Al4Zr3C6 (aluminum zirconium carbide) (#166) / DFT-r2SCAN / DOS within ~0.4 eV of E_F: 0.138 states/eV per atom